Computed values

At the r2SCAN meta-GGA level, Y<sub>2</sub>ScInO (space group P4/mmm) shows a wavenumber of the lowest-lying optical phonon at the Brillouin zone centre (negative if imaginary) of 108.7 cm-1.
According to SevenNet-l3i5 (machine-learned potential), MgCd<sub>2</sub>S<sub>2</sub>Te (space group P3m1) ((0001) in-plane biaxial strain of +1.5%) has a wavenumber of the lowest-lying optical phonon at the Brillouin zone centre (negative if imaginary) of 35.92 cm-1.
At the DFT (PBEsol) level, CaInO<sub>2</sub>Cl (space group C2/m) shows a wavenumber of the lowest-lying optical phonon at the Brillouin zone centre (negative if imaginary) of 79.48 cm-1.
According to r2SCAN+D4, chalcopyrite LiGaSe<sub>2</sub> has a wavenumber of the lowest-lying optical phonon at the Brillouin zone centre (negative if imaginary) of 75.42 cm-1, a one-third of the trace of the high-frequency dielectric tensor of 5.351, a zero-frequency electronic refractive index (directional average) of 2.313 and a birefringence Δn (n<sub>e</sub> − n<sub>o</sub>) of 0.082.
According to r2SCAN meta-GGA, CsC<sub>2</sub>O<sub>2</sub> (space group C2/m) (-2.4% strain applied along the [010] axis) has a wavenumber of the lowest-lying optical phonon at the Brillouin zone centre (negative if imaginary) of 57.22 cm-1, a one-third of the trace of the high-frequency dielectric tensor of 2.650 and a zero-frequency electronic refractive index (directional average) of 1.628.
According to MACE-MPA-0 (machine-learned potential), Lu<sub>3</sub>CuO<sub>6</sub> (space group P-1) (+1% strain applied along the [100] axis) has a wavenumber of the lowest-lying optical phonon at the Brillouin zone centre (negative if imaginary) of 78.74 cm-1.
At the PET-OMat-S (machine-learned potential) level, YZrPt (space group P4/nmm) shows a wavenumber of the lowest-lying optical phonon at the Brillouin zone centre (negative if imaginary) of 60.12 cm-1.
At the PET-OMat-S (machine-learned potential) level, Ta2NbV3Mn6 (space group Cmmm) shows a wavenumber of the lowest-lying optical phonon at the Brillouin zone centre (negative if imaginary) of 109.5 cm-1.